Simulation summary

1. PtYSbO6 (P312), temperature: 300: Boltzmann equation in r²SCAN Tr(κL)/3 at 300 K from DFT (r2SCAN) and the Boltzmann transport equation 14.82 W/m-K, lattice thermal conductivity along the least conductive direction at 300 K (BTE, r2SCAN) 9.71 W/m-K, ratio of maximum to minimum directional lattice thermal conductivity at 300 K from the Boltzmann transport equation with the r2SCAN functional 1.79, mean phonon Γ/ω at 300 K (r2SCAN BTE) 0.67 %, fractional contribution of intermode tunnelling to κph at T = 300 K from the phonon Boltzmann equation in r2SCAN 0.82 %
2. PbCs2Si (P-42c): HSE06 hybrid DFT theoretical band gap 1.30 eV